{"compound": "Zr2Rh4AlAs", "space_group": "R-3m, rhombohedral", "method": "rVV10", "formation energy [eV per atom]": -0.74}